We ran HSE06 ΔSCF on r2SCAN+rVV10 geometries on a surface Si atom (bonded to 3 Si, and to Ta of the adsorbate; 0.2 Å below the adsorbate-free surface's top heavy atom) beside reacted Ta(NMe2)5 (split into C6H18N3Ta (on Si) and 2 × C2H6N (on Si)) on Si(100)-p(2×2) (clean, buckled dimers) (areal coverage of 0.85 per square nanometer) (remark: its lab check passed, but had no case like this; other products may be lower) and found that its EB(Si 2p3/2) (adsorbate-free surface E_vac = 0, calibrated to one experimental line) is 104.37 eV and its Si 2p3/2 CLS relative to the substrate component is 0.08 eV.
When a surface Si atom (bonded to 3 O, and to C of the adsorbate; 1.7 Å below the adsorbate-free surface's top heavy atom) beside reacted GaMe (split into GaHO (with OH from the slab, with no bond to the surface) and CH3 (on Si)) on (101)-oriented α-cristobalite SiO2 with a single-silanol surface concentration of 4.9 × 10¹⁴ cm⁻² (areal coverage of 0.61 per square nanometer) is calculated with r2SCAN ΔSCF on r2SCAN+rVV10 geometries (remark: its lab check passed, but had no case like this; other products may be lower), the EB(Si 2p3/2) (adsorbate-free surface E_vac = 0, calibrated to one experimental line) is 107.89 eV, the Si 2p3/2 CLS relative to the substrate component is -0.76 eV, the Si 2p3/2 XPS shift due to initial-state effects, measured from the substrate's own peak is -0.62 eV and the screening component of the substrate-referenced silicon 2p3/2 binding-energy shift is -0.14 eV.
When a surface Si atom (bonded to 3 N, and to I of the adsorbate; 1.5 Å below the adsorbate-free surface's top heavy atom) beside reacted HfI4 (split into HfI3 (on N) and I (on Si)) on a-Si3N4 with 4.3 NH2/nm² and 4.3 NH/nm² (areal coverage of 0.86 per square nanometer) is calculated with r2SCAN ΔSCF on r2SCAN+rVV10 geometries (remark: its lab check passed, but had no case like this; one small patch, and a learned potential made the glass; the surface is metastable, as it has a lower form; other products may be lower), the EB(Si 2p3/2) (adsorbate-free surface E_vac = 0, calibrated to one experimental line) is 105.77 eV, the Si 2p3/2 CLS relative to the substrate component is 0.54 eV, the Si 2p3/2 XPS shift due to initial-state effects, measured from the substrate's own peak is 0.85 eV and the screening component of the substrate-referenced silicon 2p3/2 binding-energy shift is -0.31 eV.